Calculated properties

A neutral N-on-P antisite (N$_{P}$) (site 2 of 2) in In$_4$NP$_3$ (space group Pmm2, no. 25) (pure-element reservoirs, 32-atom supercell) was studied in PET-OMat-S (machine-learned potential), where its E$_f$ equals 1.18 eV.